DFT results

formula & case & theory & result \\
\hline
CHCHCHC adsorbed on Ir(111) precovered with 3.9 N per nm² & 1.03 nm² cell & rev-vdW-DF2 & shortest interfacial C–Ir bond, adsorbate C to surface Ir 1.96 angstrom; d$_{max}$(C-C) within the adsorbate 1.47 angstrom; longest intra-adsorbate C-H bond length 1.10 angstrom \\
CH$_2$CHCH on the Al/Ir-terminated (110) surface of IrAl at an initial Al(CH$_3$) coverage of 5.9 nm⁻² & slab area 1.02 × 10⁻¹⁴ cm² per cell & rev-vdW-DF2 & shortest interfacial C–Ir bond, adsorbate C to surface Ir 1.96 angstrom; longest intra-adsorbate C-H bond length 1.10 angstrom; d$_{max}$(C-C) within the adsorbate 1.43 angstrom \\